Calculated properties

| Formula | Space group | System | Method | Remark | Result |
|---|---|---|---|---|---|
| (21-1) Be2GeSiBN5 surface | C2 | - | r²SCAN | may be polar | surface energy 2.47 J/m2 |
| (10-1) Au7NiCa4 surface | Pm | without spin polarization | r²SCAN | - | surface energy 0.74 J/m2 |
| La7BiNi8O32 | P1 | - | r²SCAN+U | - | bulk modulus 102 GPa |
| Ti3P-type Ta3Si | - | dilute Os impurity | r²SCAN | - | heat of solution of Os on Si's site 0.20 eV; heat of solution of Os on Si's site at saturation 1.69 eV; change of volume by one atom of Os on Si's site 4.8 Å³; binding energy of Os on Si's site with a vacancy 0.29 eV |